First-principles data

According to rev-vdW-DF2, the band of the Hf-O stretch of OH bonded to Hf (mixed with the bend of OH bonded to Hf; the 2nd highest in wavenumber of 3 such; one mode per cell) at the reacting site before the step Hf-O-H* + InMe3 → Hf-O-InMe2* + CH4 (earlier: HfCl4 binds at O-H and loses Cl as HCl, then H2O replaces the grafted group's Cl with OH, releasing HCl (three times)) on α-cristobalite SiO2(101) with 4.9 single silanols per nm² (1.6 nm² cell) has a mean length of the stretching bonds of 1.998 Å. At the r²SCAN level, the Be_{Ga}-Vac_{Ga} associate in gallium(III) arsenide (N↑ − N↓ equivalent to 3 μB at q = -1 and 2 μB at q = -2, higher-lying local minimum at q = -1) (remark: the spin is unsure; the pair isn't bound at some charges; from an extrapolated curve; such barriers missed their lab check, and real ones can be far lower) shows a classical capture barrier from the configuration-coordinate curves (electron capture at charge -1) of 0.51 eV, a Marcus capture barrier (electron capture at charge -1) of 0.84 eV, a classical capture barrier from the configuration-coordinate curves (hole capture at charge -2) of 0.02 eV and a Marcus capture barrier (hole capture at charge -2) of 0.01 eV. According to rev-vdW-DF2, atomic H adsorbed on Ru(10-15) precovered with 0.6 cymene per nm² (1.69 nm² cell, cymene: p-cymene) (remark: this method missed its lab check on clean surfaces; the search may have missed a lower arrangement of the layer) has a formation energy (against H2(g)) of -0.72 eV. According to harmonic transition-state theory on r2SCAN+rVV10//rev-vdW-DF2, CH3C(CH)O* → CH2C(CH)O* + H* on Al/Cu-terminated η2-CuAl(001) (axes b < c < a) (remark: the same calculation in rev-vdW-DF2 missed its lab check on barriers) has a log10 of the forward rate constant in s⁻¹ (200 °C) of -1.9, a log10 of the forward rate constant in s⁻¹ (300 °C) of 0.5, a log10 of the forward rate constant in s⁻¹ (400 °C) of 2.2 and a log10 of the backward rate constant in s⁻¹ (300 °C, per site at unit coverages) of 3.0. At the RPBE level, cubic indium(III) arsenide [F-43m] (shear plane (111), shear direction [1-10], remaining stresses zero) shows a true shear stress (at 1.4% shear strain) of 0.28 GPa, a true shear stress (at 3.5% shear strain) of 0.69 GPa, a true shear stress (at 7% shear strain) of 1.35 GPa, a true shear stress (at 10.5% shear strain) of 1.96 GPa, a true shear stress (at 14% shear strain) of 2.50 GPa and a true shear stress (at 17.5% shear strain) of 2.96 GPa. At the r2SCAN on r2SCAN+rVV10 geometries level, an O atom (in C4H13HfN2O; bonded to H and Hf; accepting an H bond from O) of the adsorbed product of the step O-Hf(NMe2)3* + H2O → O-Hf(NMe2)2(OH)* + HNMe2 (earlier: Hf(NMe2)4 binds at O-H and loses NMe2 as HNMe2) on amorphous InGaZnO4 with 6.9 OH per nm² (coverage 0.86 per nm²) (remark: one small patch, and a learned potential made the glass; the surface is metastable, as it has a lower form; the product may have lower forms) shows a Bader charge of O (ground state) of -1.32 e, a Bader charge of O (with the core hole, counting its charge) of -0.81 e and an adsorbate's gain of Bader electrons with the core hole (which overstates the charge transfer) of 0.18. According to HSE, the Cd_{Ga}-F_{i} associate in gallium(III) nitride (lowest-energy structure taken separately for each charge) (remark: not checked against measurements) has a change in formation energy at a hydrostatic volume change of -1.5% (charge -1, Fermi level at the valence band top) of 312 meV, a change in formation energy at a hydrostatic volume change of +1.5% (charge -1, Fermi level at the valence band top) of -304 meV, a change in formation energy at -2% biaxial strain in the (001) plane (charge -1, Fermi level at the valence band top) of 557 meV, a change in formation energy at +2% biaxial strain in the (001) plane (charge -1, Fermi level at the valence band top) of -726 meV, a change in formation energy at -1% strain under uniaxial stress along [100] in the most favourable orientation (charge -1, Fermi level at the valence band top) of 48 meV and a change in formation energy at +1% strain under uniaxial stress along [100] in the most favourable orientation (charge -1, Fermi level at the valence band top) of -145 meV. At the harmonic transition-state theory on RPBE//rev-vdW-DF2 level, NH3* dissociation to NH2* and H* on the Rh(211) surface at a Cp precoverage of 1.7 nm⁻² (1.78 nm² of surface per periodic cell) (remark: the search may have missed a lower arrangement of the layer) shows a log10 of the forward rate constant in s⁻¹ (200 °C) of 4.0, a log10 of the forward rate constant in s⁻¹ (300 °C) of 5.4, a log10 of the forward rate constant in s⁻¹ (400 °C) of 6.4 and a log10 of the backward rate constant in s⁻¹ (300 °C, per site at unit coverages) of 1.7. At the binary-encounter-Bethe (BEB) theory on G0W0 levels//ωB97X-D3(BJ) level, gaseous TiCl3(OSiH3) (name: trichloro(siloxo)titanium) (remark: not checked against measurements) shows a total electron-impact ionization cross section at 12 eV of 0.0789 Å², a total electron-impact ionization cross section at 15 eV of 2.30 Å², a total electron-impact ionization cross section at 20 eV of 7.01 Å², a total electron-impact ionization cross section at 30 eV of 13.2 Å², a total electron-impact ionization cross section at 50 eV of 18.1 Å² and a total electron-impact ionization cross section at 70 eV of 19.0 Å². According to r²SCAN, an O atom (bonded to 2 Ga and 1 Zn; 2.54 Å from the defect) at interstitial H (charge -1; as a hydroxyl; nearest metals Ga at 2.5 Å, Zn at 2.5 Å, Ga at 2.6 Å, Ga at 2.7 Å and Ga at 2.9 Å) in amorphous oxide of Ga and Zn in the atomic ratio 5:1 (remark: not checked against measurements; a learned potential made the glass; metals trap two of the electrons; without the cell's charged background, about 0.2 eV higher per unit of positive charge; with the core hole its sign may differ) has an initial-state O 1s binding-energy shift (relative to its element's mean in the defect-free film) of -0.33 eV and an initial-state O 1s binding-energy shift (relative to the same atom without the defect) of -0.29 eV. At the RPBE//rev-vdW-DF2 level, AlH3(N(CH3)3) adsorbed on Al/Cu-terminated θ-CuAl2(101) (remark: the same calculation in rev-vdW-DF2 missed its lab check; a bond is so stretched that an adsorbate may be little more than its pieces) shows an adsorption energy (negative if bound) of -0.29 eV and a formation energy (against Al(s), CH4(g), NH3(g) and H2(g)) of 3.08 eV. According to HSE, Mn_{Zr} in monoclinic zirconium oxide [P2_1/c] (charge +1, spin 2, about C1 symmetry, nucleus: Mn with 6 O at 1.83 to 2.05 Å, part of the defect and with the most spin) (remark: transition-metal guests' couplings missed their lab check; the orbital term is left out, and may be large) has a principal ⁵⁵Mn hyperfine value (smallest in size) of -86.5 MHz, a principal ⁵⁵Mn hyperfine value (middle in size) of -103 MHz, a principal ⁵⁵Mn hyperfine value (largest in size) of -107 MHz and a core-polarization part of the isotropic ⁵⁵Mn hyperfine coupling of -193 MHz. At the r2SCAN+rVV10//rev-vdW-DF2 level, cyclo[CH(Si)CHCHCHCH] adsorbed on Si-terminated Mo5Si3(110) (remark: the same calculation in rev-vdW-DF2 missed its lab check; some starts fell apart, so it may be short-lived) shows a formation energy (against SiH4(g), CH4(g) and H2(g)) of 5.44 eV. At the GGA-PBEsol level, the Mg_{B}-H_{i} associate in hexagonal boron nitride (at the measured lattice, charge +1, C1 but nearly Cs symmetry, local vibrational mode: the only one, mainly a stretch of N-H) shows a harmonic wavenumber of 3299 cm-1. According to r2SCAN+rVV10, SrO-terminated tetragonal SrTiO3(001), initially clean, with 14.9 HCl nm⁻² adsorbed (simulation cell with a 1.21 nm² cross-section parallel to the surface) (remark: a lower structure may exist; a rebuilt layer, which a real surface needn't reach) has a highest occupied level of the slab's upper half (relative to vacuum) of -7.58 eV and a lowest unoccupied level of the slab's upper half (relative to vacuum) of -5.28 eV. According to r2SCAN-D4//ωB97X-D3(BJ), the reactant complex of the gas-phase ligand exchange Rh(MeCp)(chd) + Al(CH3)3 → Rh(CH3)(chd) + Al(MeCp)(CH3)2 (singlet; chd: 1,3-cyclohexadiene) (remark: not checked against measurements) has an enthalpy at 298 K relative to the separated reactants of -24.3 kJ/mol. According to HSE06 ΔSCF on r2SCAN+rVV10 geometries, a C atom (bonded to 2 C and N) of intact adsorbed aniline on anatase TiO2(001) hydroxylated to 4.7 terminal OH groups/nm² (adsorbed at an areal density of 0.78/nm²) (remark: not checked against measurements; the real surface's full reconstruction is left out) has a core-level C 1s binding-energy shift (relative to C bonded to N and 2 C in gaseous aniline) of -0.01 eV. According to HSE06 ΔSCF on r2SCAN+rVV10 geometries, a Cl atom (bonded to O of the surface) of reacted Cl2 (split into Cl (on Hf) and Cl (on O)) on clean monoclinic HfO2(001) slab (adsorbed at an areal density of 0.95/nm²) (remark: not checked against measurements; the surface is metastable, as it has a lower form; other products may be lower; less sure, as electrons probably drifted into a level that the hole pulls down) has a core-level Cl 2p3/2 binding-energy shift (relative to Cl bonded to Cl in gaseous Cl2) of -1.22 eV. According to harmonic transition-state theory on r2SCAN+rVV10//rev-vdW-DF2, the reaction TiCpCl3* → TiCpCl2* + Cl* on Si-terminated C54-TiSi2(111) precovered with 17.6 Ti per nm² (1.36 nm² of surface per periodic cell) (remark: the same calculation in rev-vdW-DF2 missed its lab check on clean surfaces' barriers; may be too fast, as any rise to the separated fragments isn't counted) has a log10 of the reaction probability per collision from the gas (300 °C) of 0.0. According to HSE, In on Si's site next to interstitial Ni in diamond cubic Si [Fd-3m] (charge 0, spin 1/2, about Cs symmetry, nucleus: Si with 3 Si at 2.33 to 2.35 Å, 1 Ni at 2.35 Å and 1 In at 2.68 Å, 2.35 Å from the atom with the most spin, mean of 2 alike) (remark: the isotropic part lacks core polarization) has an isotropic ²⁹Si hyperfine coupling a of -5.77 MHz and an axial ²⁹Si hyperfine coupling b (A∥ = a + 2b) of -11.8 MHz. According to HISS, Hf on Y's site in cubic Y2O3 [Ia-3] (on the Y site with 6 O neighbours at a mean 2.28 Å, net spin 1 μB at charge 0 and 0 μB at charge -1, in a metastable form at charge -1) (remark: a lower electronic state was found; such values missed their lab check) has a vertical photoionization energy (electron release from charge -1) of 1.03 eV. According to ωB97M-V/SMD//B3LYP-D4, the aqueous cleavage of the Ge-Ge bond of GeH-Ge at a corner of a ten-atom cage cut from germanium and capped with H, as on a (111) face (a cluster model of germanium) by OH⁻ (3 further explicit waters, etchant at 1 mol/L, direct path with no adduct) (remark: this method missed its lab check; ωB97M-V's barriers for Ge and SiGe are far above those from measured etch rates) has a Gibbs energy barrier at 25 °C (largest rise from the reactants or any minimum reached first) of 126.4 kJ/mol, a log10 of the Eyring rate per bond in s⁻¹ (25 °C, 1 mol/L of etchant) of -9.3 and a log10 of the second-order Eyring rate constant per bond in L mol⁻¹ s⁻¹ (25 °C, dilute limit) of -9.3. According to HSE06 on r2SCAN geometries, cubic ZnS (F-43m) with I on 6.25% of the S sites (1.6×10²¹ cm⁻³) (periodic array of neutral dopants, at the undoped r2SCAN lattice, no spin-orbit coupling) (remark: this method missed its lab check; the sampled k-points may miss some valleys) has a rise of the absorption edge (undoped host with as many electrons in jellium) of 1.252 eV, an optical effective mass (undoped host with as many electrons in jellium) of 0.462 m_e and a unscreened plasma energy (undoped host with as many electrons in jellium) of 2.18 eV. At the RPBE on rescaled PBEsol geometries level, a free-standing 0.69 nm thick (100) film of cubic nickel [Fm-3m] (4 atomic layers thick, [001] transport direction, T = 300 K) (remark: not checked against measurements) shows a ballistic conductance per width (Fermi level shifted by -0.2 eV) of 14.4 G₀/nm, a ballistic conductance per width (Fermi level shifted by -0.1 eV) of 15.9 G₀/nm, a ballistic conductance per width (Fermi level shifted by +0.1 eV) of 12.9 G₀/nm and a ballistic conductance per width (Fermi level shifted by +0.2 eV) of 11.7 G₀/nm. According to rev-vdW-DF2//r2SCAN+rVV10, the reaction Hf* + F* + HCl(g) → HfCl* + HF(g) at a top Hf atom (originally bonded to 6 F; already out on the surface, 6.3 Å from its lattice site) on fluorinated m-HfO2(-111), F areal density 18.3 × 10¹⁴ cm⁻² (restructured surface, 1.31 nm² supercell) (remark: not checked against measurements; the surface has many rebuilt forms, and lower ones may exist; the surface is metastable, as it has a lower form) has a reaction energy of the ligand's uptake of 0.25 eV. At the r²SCAN level, vacancy-mediated migration of Sb in cubic tantalum monocarbide [Fm-3m] (C-site substitutional–vacancy pair, vacancy also on the C site) shows a Bader charge of Sb (at the transition state) of -0.30 e, a magnetic moment of Sb (at the transition state) of 0 μB, a relaxation volume (at the transition state) of 24.3 Å³, a shortest Sb-C distance (at the transition state) of 2.09 Å and a shortest Sb-Ta distance (at the transition state) of 2.51 Å. According to PBEsol ΔSCF on r2SCAN+rVV10 geometries, a C atom (in C3CoNO4; bonded to O and Co, and to Ir of the surface) of reacted Co(CO)3(NO) (split into C2CoNO3 (on Ir) and CO (on Ir and O)) on Ir(111) with a quarter monolayer of O adsorbed at fcc hollows in a (2×2) pattern (adsorbed at an areal density of 0.98/nm²) (remark: its lab check passed, but had no case like this; other products may be lower) has a core-level C 1s binding energy (from the Fermi level, calibrated to one measured line) of 285.74 eV. According to r²SCAN, an O atom (bonded to 2 In and 2 Zn; 3.44 Å from the defect) at an O vacancy with one H 2.4 Å away (charge -1; as H on metal; the missing O was bonded to 1 In and 2 Zn; the metals nearest to the vacant site are Zn at 1.5 Å, Zn at 1.6 Å, In at 2.4 Å, Zn at 2.8 Å and Zn at 2.9 Å) in amorphous In-Ga-Zn oxide (In:Ga:Zn = 5:1:6) (remark: not checked against measurements; a learned potential made the glass; it may ionize in a larger cell; metals trap two of the electrons, and in HSE06 such forms are almost never as stable as charge +1; without the cell's charged background, about 0.2 eV higher per unit of positive charge; with the core hole its sign may differ) has an initial-state O 1s binding-energy shift (relative to its element's mean in the defect-free film) of 0.23 eV and an initial-state O 1s binding-energy shift (relative to the same atom without the defect) of -0.10 eV. At the PBE0-D3(BJ)//ωB97X-D3(BJ) level, the gas-phase dissociative electron attachment e⁻ + RhCp(vtms)(CO) → RhCp(CO)⁻ + SiMe3(vinyl) (vtms: vinyltrimethylsilane) (remark: not checked against measurements) shows a thermochemical threshold energy at 0 K of 0.62 eV. At the ωB97M-V//ωB97X-D3(BJ) level, the gas-phase dissociation Co(CO)(NO)(py)⁺ → Co(CO)(py) + NO⁺ (py: pyridine) (remark: not checked against measurements; spin-contaminated) shows a dissociation energy at 0 K of 4.73 eV. According to HSE06 on r2SCAN geometries, an O atom (bonded to 1 In and 2 Ga; 2.67 Å from the defect) (the lower in coupling of 2 such) at interstitial H (charge +1; as a hydroxyl; nearest metals Ga at 2.4 Å, Ga at 2.5 Å, In at 2.5 Å, Ga at 2.7 Å and Ga at 3.3 Å) in amorphous oxide of In and Ga in the atomic ratio 1:5 (remark: such values missed their lab check; a learned potential made the glass) has a quadrupole coupling C_Q of ¹⁷O of 6.17 MHz. According to r2SCAN+rVV10, the ligand transfer F* + Hhfac → hfac* + HF, which hands hfac to a top Hf atom (originally bonded to 6 F) on (-111) HfF4 (simulation cell with a 1.78 nm² cross-section parallel to the surface) (remark: this method missed its lab check on barriers; a more strongly bound state lies off this path) has an overall barrier (largest rise from any state to a later one, desorption included) of 0.74 eV.